Simulation summary

crystal	system	theory	remark	O 1s binding energy shift in the initial-state approximation, relative to the O mean in the pristine film [eV]	initial-state O 1s core-level binding energy shift relative to the same atom in the defect-free structure [eV]
Ga-Zn-O in the amorphous phase (Ga:Zn at. ratio 5:1)	O atom (bonded to 2 Ga and 1 Zn; 3.17 Å from the defect) at interstitial H (charge +1; as a hydroxyl; nearest metals Ga at 2.4 Å, Ga at 2.5 Å, Ga at 2.5 Å, Zn at 3.0 Å and Ga at 3.1 Å)	r2SCAN meta-GGA	not checked against measurements; a learned potential made the glass; without the cell's charged background, about 0.2 eV higher per unit of positive charge; with the core hole its sign may differ	-0.14	0.08
amorphous oxide with a metal composition of In:Ga:Zn = 1:1:2	O atom (bonded to 1 In, 1 Ga and 1 Zn; 3.01 Å from the defect) at an O vacancy with one H 3.1 Å away (charge -1; as H on metal; the missing O was bonded to 2 Ga and 1 Zn; the metals nearest to the vacant site are In at 1.8 Å, Zn at 2.1 Å, Ga at 2.7 Å, In at 3.0 Å and Ga at 3.1 Å)	r2SCAN meta-GGA	not checked against measurements; a learned potential made the glass; it may ionize in a larger cell; metals trap two of the electrons, and in HSE06 such forms are almost never as stable as charge +1; without the cell's charged background, about 0.2 eV higher per unit of positive charge; with the core hole its sign may differ	-0.48	-0.18
In-Ga-O in the amorphous phase (In:Ga at. ratio 3:1)	O atom (bonded to 4 In; 2.70 Å from the defect) at an O vacancy holding one H (charge -1; as H on metal; the missing O was bonded to 4 In; nearest metals In at 1.7 Å, In at 2.3 Å, In at 2.4 Å, In at 2.7 Å and In at 3.2 Å)	r2SCAN meta-GGA	not checked against measurements; a learned potential made the glass; it may ionize in a larger cell; metals trap two of the electrons, and in HSE06 such forms are almost never as stable as charge +1; without the cell's charged background, about 0.2 eV higher per unit of positive charge; with the core hole its sign may differ	-0.01	-0.37
amorphous oxide with a metal composition of In:Ga:Zn = 2:3:1	O atom (bonded to 1 In, 1 Ga and 1 Zn; 3.78 Å from the defect) at an O vacancy holding two H (charge 0; as two H on metals; the missing O was bonded to 2 In and 2 Ga; nearest metals Ga at 2.2 Å, In at 2.3 Å, In at 2.4 Å, Ga at 2.5 Å and In at 3.4 Å)	r2SCAN meta-GGA	not checked against measurements; a learned potential made the glass; with the core hole its sign may differ	0.23	0.01
amorphous In-Zn oxide (In:Zn = 1:2)	O atom (bonded to 1 In and 3 Zn; 3.03 Å from the defect) at an O vacancy (charge +2; the missing O was bonded to 2 In and 2 Zn; nearest metals In at 2.4 Å, In at 2.4 Å, Zn at 2.5 Å, Zn at 2.5 Å and Zn at 2.8 Å)	r2SCAN meta-GGA	not checked against measurements; a learned potential made the glass; includes a lasting rearrangement of the glass; without the cell's charged background, about 0.2 eV higher per unit of positive charge; with the core hole its sign may differ	-0.51	-0.20
Ga-Zn-O in the amorphous phase (Ga:Zn at. ratio 1:1)	O atom (bonded to 1 Ga and 2 Zn; 3.57 Å from the defect) at an O vacancy (charge +2; the missing O was bonded to 3 Ga; nearest metals Ga at 1.8 Å, Ga at 1.8 Å, Ga at 2.3 Å, Zn at 3.3 Å and Zn at 3.4 Å)	r2SCAN meta-GGA	not checked against measurements; a learned potential made the glass; includes a lasting rearrangement of the glass; without the cell's charged background, about 0.2 eV higher per unit of positive charge; with the core hole its sign may differ	-0.56	0.03
Ga-Zn-O in the amorphous phase (Ga:Zn at. ratio 1:2)	O atom (bonded to 2 Ga and 1 Zn; 2.99 Å from the defect) at an O vacancy holding one H (charge +1; as H on metal; the missing O was bonded to 1 Ga and 3 Zn; nearest metals Ga at 1.8 Å, Zn at 2.3 Å, Zn at 2.4 Å, Zn at 2.5 Å and Zn at 3.6 Å)	r2SCAN meta-GGA	not checked against measurements; a learned potential made the glass; without the cell's charged background, about 0.2 eV higher per unit of positive charge; with the core hole its sign may differ	0.42	-0.10
In-Ga-O in the amorphous phase (In:Ga at. ratio 2:1)	O atom (bonded to 3 In and 1 Ga; 3.90 Å from the defect) at interstitial H (charge -1; as a hydroxyl; nearest metals In at 2.4 Å, In at 2.5 Å, In at 2.5 Å, In at 2.6 Å and Ga at 3.0 Å)	r2SCAN meta-GGA	not checked against measurements; a learned potential made the glass; metals trap two of the electrons, and in HSE06 such forms are almost never as stable as charge +1; includes a lasting rearrangement of the glass; without the cell's charged background, about 0.2 eV higher per unit of positive charge; with the core hole its sign may differ	0.54	0.15
amorphous oxide with a metal composition of In:Ga:Zn = 4:1:1	O atom (bonded to 4 In; 2.71 Å from the defect) at an O vacancy holding one H (charge -1; as H on metal; the missing O was bonded to 4 In; nearest metals In at 1.8 Å, In at 2.1 Å, In at 2.5 Å, In at 2.5 Å and Ga at 3.4 Å)	r2SCAN meta-GGA	not checked against measurements; a learned potential made the glass; it may ionize in a larger cell; metals trap two of the electrons, and in HSE06 such forms are almost never as stable as charge +1; without the cell's charged background, about 0.2 eV higher per unit of positive charge; with the core hole its sign may differ	0.54	0.36
amorphous In-Ga-Zn oxide (In:Ga:Zn = 5:1:6)	O atom (bonded to 1 In and 3 Zn; 2.11 Å from the defect) at interstitial H (charge +1; as a hydroxyl; nearest metals Zn at 2.5 Å, Zn at 2.5 Å, Zn at 2.5 Å, Zn at 2.6 Å and Zn at 2.8 Å)	r2SCAN meta-GGA	not checked against measurements; a learned potential made the glass; includes a lasting rearrangement of the glass; without the cell's charged background, about 0.2 eV higher per unit of positive charge; with the core hole its sign may differ	0.20	-0.02
amorphous oxide with a metal composition of In:Ga:Zn = 5:1:3	O atom (bonded to 2 In, 1 Ga and 1 Zn; 3.35 Å from the defect) at interstitial H (charge -1; as H on metal; nearest metals Zn at 1.7 Å, In at 1.9 Å, Zn at 2.6 Å, In at 3.2 Å and In at 3.3 Å)	r2SCAN meta-GGA	not checked against measurements; a learned potential made the glass; usually not the lowest form at this charge; includes a lasting rearrangement of the glass; without the cell's charged background, about 0.2 eV higher per unit of positive charge; with the core hole its sign may differ	0.24	0.10
amorphous oxide with a metal composition of In:Ga:Zn = 1:4:1	O atom (bonded to 2 Ga and 1 Zn; 3.63 Å from the defect) at interstitial H (charge +1; as a hydroxyl; nearest metals Ga at 2.5 Å, Ga at 2.6 Å, Ga at 2.6 Å, Ga at 3.1 Å and Ga at 3.2 Å)	r2SCAN meta-GGA	not checked against measurements; a learned potential made the glass; without the cell's charged background, about 0.2 eV higher per unit of positive charge; with the core hole its sign may differ	-0.34	0.05